Pd5InTe [P4/mmm] by DFT-r2SCAN → electric field gradient (EFG) V$_{zz}$ at indium nuclei -1.26 ×10²¹ V/m², η of the EFG at In 0.00, unsigned quadrupole coupling constant (QCC) of In 23.5 MHz, highest nuclear quadrupole resonance frequency of indium 3.91 MHz, electric field gradient (EFG) V$_{zz}$ at tellurium nuclei 4.89 ×10²¹ V/m², η of the EFG at Te 0.00
CCa$_{3}$Ir$_{2}$ [C2/c] by DFT-r2SCAN → elastic stiffness C11 147 GPa, elastic stiffness C12 48.4 GPa, elastic stiffness C13 80.0 GPa, elastic stiffness C22 119 GPa, elastic stiffness C23 48.8 GPa, elastic stiffness C33 114 GPa
GeMg$_{2}$Rh$_{5}$Si$_{2}$ [P4/mbm] by DFT-r2SCAN → interband ε$_{2}$ at 0.5 eV 46, interband ε$_{2}$ at 0.75 eV 41, interband ε$_{2}$ at 1 eV 33, interband ε$_{2}$ at 1.25 eV 28, interband ε$_{2}$ at 1.5 eV 21, interband ε$_{2}$ at 2 eV 16
BiF$_{7}$Pt [P2$_{1}$/c] by r²SCAN shifted to the HSE06 gap → index of refraction for b-polarized light (589 nm) 1.79, RI at 589 nm (vibration direction 17° from a) 1.82, refractive index n for 589 nm light polarised at 45° to the c axis 1.83
Ca$_{4}$P$_{2}$Te [I$\bar{4}$2d] by DFT-HSE06 → computed band gap 2.41 eV
FrHg3F9 [P6/mmm] by DFT-r2SCAN → interband ε$_{2}$ at 0.5 eV 7.5, interband ε$_{2}$ at 0.75 eV 3.7, interband ε$_{2}$ at 1 eV 1.5, interband ε$_{2}$ at 1.25 eV 0.76, interband ε$_{2}$ at 1.5 eV 0.22, interband ε$_{2}$ at 2 eV 0.10
MnCmOTe$_{2}$ [C2/m] by DFT-r2SCAN → average volume of manganese atoms by Bader partitioning 12.3 Å^3, ⟨V$_{Bader}$⟩(Cm) 19.5 Å^3, average volume of oxygen atoms by Bader partitioning 12.7 Å^3, average volume of tellurium atoms by Bader partitioning 34.9 Å^3
AlGe$_{2}$La$_{2}$ [C2/c] by DFT-r2SCAN → magnetisation μ$_{0M}$ 0.064 T, spin polarization at E$_{F}$ 10 %
FeTiO3 [Cc] by r²SCAN+U shifted to the HSE06 gap → static refractive index n(0) 2.37, optical permittivity ε$_{opt}$ 5.63, 589 nm refractive index 2.63, zero-frequency electronic birefringence Δn(0) 0.173, optical birefringence at 589 nm 0.337, energy at which direct absorption first reaches 1 per micrometre 2.32 eV [expt.: FeTiO3 (ilmenite, R-3): refractive index 2.7 (at 589 nm, in the basal plane)]
AgCo3(HPO4)2(PO4) [C2/c] by DFT-HSE06 → computed lowest direct bandgap 4.46 eV
CuN$_{4}$O$_{10}$ [P2$_{1}$/m] by r²SCAN+U+rVV10 → V/N 11.5 A^3/atom
TaNbMo [Fmm2] by DFT-r2SCAN → electric field gradient (EFG) V$_{zz}$ at tantalum nuclei -4.04 ×10²¹ V/m², η of the EFG at Ta 0.74, unsigned quadrupole coupling constant (QCC) of Ta 310 MHz, highest nuclear quadrupole resonance frequency of tantalum 62.5 MHz, electric field gradient (EFG) V$_{zz}$ at niobium nuclei -1.37 ×10²¹ V/m², η of the EFG at Nb 0.67
K3Sc3HfS8 [R-3m] by DFT-r2SCAN → enthalpy of formation -2.02 eV atom⁻¹
Gd$_{2}$O$_{14}$Po$_{2}$S$_{2}$Zn [P$\bar{1}$] by DFT-r2SCAN → asymptotic Curie temperature -1.6 K
CuPt$_{2}$W [P4/mmm] by DFT-r2SCAN → DOS at the Fermi level 0.46 per eV per atom
Br$_{6}$KRbU [P$\bar{3}$1c] by r²SCAN+U → rubidium 4p occupation number per atom 6.0, DOS-weighted average of E − E$_{VBM}$ over occupied Rb 4p states -9.78 eV, potassium 3p occupation number per atom 6.0, DOS-weighted average of E − E$_{VBM}$ over occupied K 3p states -12.42 eV, uranium 6d occupation number per atom 2.2, uranium 5f occupation number per atom 2.8
Al$_{5}$Zr$_{3}$ [Pmmm] by DFT-r2SCAN → 400–700 nm absorption cross section per volume of a sphere in water in the small-particle limit 13 μm²/μm³, 700–1350 nm absorption cross section per volume of a sphere in water in the small-particle limit 5.6 μm²/μm³
ClO$_{3}$PuTi [C2/m] by DFT-r2SCAN → shortest Ti–O distance 1.85 Å, shortest Pu–O distance 2.23 Å, shortest Pu–Cl distance 3.00 Å
AcBiCa$_{2}$O$_{6}$ [R3] by DFT-r2SCAN → mean Bader effective charge Q$_{B}$ of Ca 1.59 e, mean Bader effective charge Q$_{B}$ of Bi 2.54 e, mean Bader effective charge Q$_{B}$ of Ac 2.27 e, mean Bader effective charge Q$_{B}$ of O -1.33 e
Al$_{9}$BaRu$_{2}$ [P6/mmm] by DFT-r2SCAN → average volume of barium atoms by Bader partitioning 28.2 Å^3, average volume of ruthenium atoms by Bader partitioning 40.4 Å^3, average volume of aluminum atoms by Bader partitioning 13.7 Å^3
SrCaRu2O6 [Pmc21] by DFT-r2SCAN → computed VBM-to-CBM gap of the insulating spin channel 1.16 eV
hexagonal perovskite Ba$_{5}$Nb$_{4}$O$_{15}$ by DFT-r2SCAN → mean Bader effective charge Q$_{B}$ of Ba 1.61 e, mean Bader effective charge Q$_{B}$ of Nb 2.78 e, mean Bader effective charge Q$_{B}$ of O -1.28 e
TiPdZn [P63/mmc] by DFT-r2SCAN → unscreened Drude plasma energy 3.66 eV, lowest unscreened intraband plasma energy over electric-field directions 3.34 eV, first (lowest) plasmon energy 12.50 eV, plasmonic quality factor −ε$_{1}$/ε$_{2}$ at 633 nm 0.26, solar absorptance of an opaque sample 39 %, daylight transmittance of a 10 nm film 19 %
BrClEu$_{2}$H$_{2}$ [P4mm] by DFT-HSE06 → computed lowest direct bandgap 2.47 eV